La2SiO5 (P2_1/c, monoclinic), element: O | r²SCAN | average screening contribution to the O 1s shift 1.98 eV